When the Al–vacancy complex (AlGa–VZn) in InGaZnO4 (IGZO) (P2/m) (Ga and Zn ordered in rows, charge -2, C1 symmetry, local vibrational mode: the only one found about its light atoms, mainly a stretch of O-Al) is calculated with HSE06 at r²SCAN's lattice (remark: its lab check passed, but had no case like this), the harmonic wavenumber is 799 cm-1.
We ran r²SCAN+rVV10 on a freestanding (111)-oriented HfO2 thin film 8 cation layers thick, cut from the ferroelectric orthorhombic Pca2_1 phase (polar direction c, 45 Å² surface cell with 1 H⁺ attached to the negative face and 1 OH⁻ to the positive face) (remark: not checked against measurements) and found that its mean bond length of OH bound to 2 cations (at the polarization's positive face) is 2.25 Å and its mean Bader charge of OH bound to 2 cations (at the polarization's positive face) is -0.69 e.